Computed values

Compound  Symmetry  Functional  Result
Eu2SI2  R-3m, #166  HSE06  calculated VBM–CBM gap 1.59 eV
AgAuTe2Se2  P2/c, #13  HSE06  calculated Eg (with SOC) 0.00 eV
KSn2  P63/mmc, #194  r2SCAN  ε2^inter(3 eV) 6.4; ε2^inter(5 eV) 3.9
La4NiIr3  Pmm2, #25  r2SCAN  volume-normalized absorption cross section of a small nanosphere in water (400–700 nm) 12 μm²/μm³; volume-normalized absorption cross section of a small nanosphere in water (700–1350 nm) 3.5 μm²/μm³
BaMgPdAu  R3m, #160  r2SCAN  unscreened Drude plasma energy 4.02 eV; lowest principal unscreened plasma frequency 2.67 eV; lowest bulk plasmon energy 6.86 eV; Q_LSP (−ε′/ε″) at 633 nm 0.66; solar absorptivity of the opaque material 41 %; daylight transmittance of a 10 nm film 46 %
(NH4)2Cu2P6O18·8H2O  P-1  r²SCAN+rVV10  bulk modulus 37 GPa
Ag5Zn  Cm  r2SCAN  Ag 4d projected DOS at the Fermi level (states/eV per Ag atom) 0.037; Zn 3d projected DOS at the Fermi level (states/eV per Zn atom) 0.004
Zn(IO3)2  P21, #4  r2SCAN  volume per atom 14.9 Å³ per atom
Na3Ag3CdCl8  R-3m, #166  r2SCAN  average net Bader charge per Na atom 0.88 e; average net Bader charge per Ag atom 0.62 e; average net Bader charge per Cd atom 1.21 e; average net Bader charge per Cl atom -0.72 e
TiNb2Ir  P42/mmc, #131  r2SCAN  magnitude of e²qQ/h at the Nb site 92.4 MHz; position of the highest-frequency peak in the niobium NQR spectrum 15.4 MHz
Li6HfTi2N6  P-3, #147  r2SCAN  Vzz at the N nucleus 1.73 ×10²¹ V/m²; ηQ(N) 0.59; magnitude of e²qQ/h at the N site 0.856 MHz; position of the highest-frequency peak in the nitrogen NQR spectrum 0.768 MHz
Mg4Hf  I4/mmm, #139  r2SCAN  volume-normalized absorption cross section of a small nanosphere in water (400–700 nm) 9.4 μm²/μm³; volume-normalized absorption cross section of a small nanosphere in water (700–1350 nm) 2.9 μm²/μm³